Simulation summary

V-doped 3C-SiC (F-43m, 7.6×10²⁰ cm⁻³, 1.56% of Si sites substituted), periodic array of neutral dopants, at the undoped r2SCAN lattice, site symmetry -42m, no spin-orbit coupling by TASK on r²SCAN geometries (remark: not checked against measurements; another form is close in energy, and other methods may prefer it) → calculated mean energy of the second-lowest majority-spin V d level in the gap (above the valence band edge) 2.01 eV, calculated bottom of the second-lowest majority-spin V d level in the gap (above the valence band edge) 1.94 eV, calculated top of the second-lowest majority-spin V d level in the gap (above the valence band edge) 2.04 eV, filling of the second-lowest majority-spin V d level in the gap 0.0 %, share on V of the second-lowest majority-spin V d level in the gap 85 %